Compound	Symmetry	System	Functional	Result
hexagonal Zr₆FeGa₂	No. 189	neutral Fe-on-Zr antisite (Fe(Zr)) (14-fold site), supercell of 27 atoms	r2SCAN	largest shift of a host atom 0.181 Å
ScRhGa5	P4/mmm	Au substituting for Rh, 1 in 4	PBEsol	substitution energy 1.64 eV
hexagonal Zr₆GaBi₂	No. 189	-	PBEsol	elastic Debye temperature 298.3 K
rhombohedral IrPd₃As₈	No. 148	(0001) face, 3.5 Å thick film	HISS	density of states within about 0.2 eV of the Fermi level 0.364 states/eV per atom